We ran r2SCAN on Fe₃CoAs₄ (Pm, no. 6) and found that its spin-spiral stabilization energy relative to the most stable collinear configuration is 0.0 meV per magnetic atom, its spin-spiral rotation angle per unit length is 0 ° per nm and its departure from collinearity between the closest mutually rotated neighbouring moments in the spiral is 0.00 deg.

When Cu₂FeGa₃O₇ (R3m, no. 160) is calculated with r2SCAN+U+rVV10, the spin-spiral stabilization energy relative to the most stable collinear configuration is 22.9 meV per magnetic atom, the spin-spiral rotation angle per unit length is 391 ° per nm, the spin-spiral period length 2π/q is 9 Å and the departure from collinearity between the closest mutually rotated neighbouring moments in the spiral is 60 deg.

When CuMgO₂ (C2/m, no. 12) is calculated with r2SCAN, the spin-spiral stabilization energy relative to the most stable collinear configuration is 0.2 meV per magnetic atom.

When V₃Si₂O₅(OH)₄ (P31m, no. 157) is calculated with r2SCAN+U, the spin-spiral stabilization energy relative to the most stable collinear configuration is 0.0 meV per magnetic atom, the spin-spiral rotation angle per unit length is 0 ° per nm and the departure from collinearity between the closest mutually rotated neighbouring moments in the spiral is 0.00 deg.

We ran r2SCAN+U on MnCrBO4 (Pnma) and found that its spin-spiral stabilization energy relative to the most stable collinear configuration is 0.0 meV per magnetic atom, its spin-spiral rotation angle per unit length is 0 ° per nm and its departure from collinearity between the closest mutually rotated neighbouring moments in the spiral is 0.00 deg.

When Mg2FeO3 (P21/m) is calculated with r2SCAN+U, the spin-spiral stabilization energy relative to the most stable collinear configuration is 0.0 meV per magnetic atom, the spin-spiral rotation angle per unit length is 0 ° per nm, the departure from collinearity between the closest mutually rotated neighbouring moments in the spiral is 0.00 deg and the relative reduction in the energy cost of a spin twist due to competing magnetic couplings is 5 %.

When CuFeRh₂O₅ (P6₃/mmc, no. 194) is calculated with r2SCAN+U+rVV10, the spin-spiral stabilization energy relative to the most stable collinear configuration is 18.4 meV per magnetic atom, the spin-spiral period length 2π/q is 5 Å, the departure from collinearity between the closest mutually rotated neighbouring moments in the spiral is 60 deg and the spin-spiral rotation angle per unit length is 758 ° per nm.

When MnNiGa (I4mm, no. 107) is calculated with r2SCAN, the spin-spiral stabilization energy relative to the most stable collinear configuration is 0.0 meV per magnetic atom, the spin-spiral rotation angle per unit length is 0 ° per nm, the departure from collinearity between the closest mutually rotated neighbouring moments in the spiral is 0.00 deg and the relative reduction in the energy cost of a spin twist due to competing magnetic couplings is 25 %.

When V₂Se (P4/nmm, no. 129) is calculated with r2SCAN+rVV10, the spin-spiral stabilization energy relative to the most stable collinear configuration is 0.0 meV per magnetic atom, the departure from collinearity between the closest mutually rotated neighbouring moments in the spiral is 0.00 deg and the spin-spiral rotation angle per unit length is 0 ° per nm.

We ran r2SCAN+U on RbTlFeCrVO₅(PO₄) (C2/m, no. 12) and found that its spin-spiral stabilization energy relative to the most stable collinear configuration is 0.0 meV per magnetic atom, its departure from collinearity between the closest mutually rotated neighbouring moments in the spiral is 0.00 deg and its spin-spiral rotation angle per unit length is 0 ° per nm.

When YMn₄Al₈ (I4/mmm, no. 139) is calculated with r2SCAN, the spin-spiral stabilization energy relative to the most stable collinear configuration is 0.0 meV per magnetic atom, the spin-spiral rotation angle per unit length is 0 ° per nm and the departure from collinearity between the closest mutually rotated neighbouring moments in the spiral is 0.00 deg.

When Lu2CuO4 (I4/mmm) is calculated with r2SCAN+U, the spin-spiral stabilization energy relative to the most stable collinear configuration is 0.0 meV per magnetic atom, the relative reduction in the energy cost of a spin twist due to competing magnetic couplings is 20 %, the departure from collinearity between the closest mutually rotated neighbouring moments in the spiral is 0.00 deg and the spin-spiral rotation angle per unit length is 0 ° per nm.

When Mn₃Co (Cmcm, no. 63) is calculated with r2SCAN, the spin-spiral stabilization energy relative to the most stable collinear configuration is 0.0 meV per magnetic atom, the relative reduction in the energy cost of a spin twist due to competing magnetic couplings is 30 %, the departure from collinearity between the closest mutually rotated neighbouring moments in the spiral is 0.00 deg and the spin-spiral rotation angle per unit length is 0 ° per nm.

We ran r2SCAN on Ba₃Ir₂O₉ (R-3m, no. 166) and found that its spin-spiral stabilization energy relative to the most stable collinear configuration is 0.0 meV per magnetic atom, its spin-spiral rotation angle per unit length is 0 ° per nm and its departure from collinearity between the closest mutually rotated neighbouring moments in the spiral is 0.00 deg.

When Cu3PdO4 (Fmmm) is calculated with r2SCAN+U, the spin-spiral stabilization energy relative to the most stable collinear configuration is 0.0 meV per magnetic atom, the spin-spiral rotation angle per unit length is 0 ° per nm, the departure from collinearity between the closest mutually rotated neighbouring moments in the spiral is 0.00 deg and the relative reduction in the energy cost of a spin twist due to competing magnetic couplings is 130 %.

When FeZnGa (P-3m1) is calculated with r2SCAN, the spin-spiral stabilization energy relative to the most stable collinear configuration is 0.0 meV per magnetic atom, the spin-spiral rotation angle per unit length is 0 ° per nm and the departure from collinearity between the closest mutually rotated neighbouring moments in the spiral is 0.00 deg.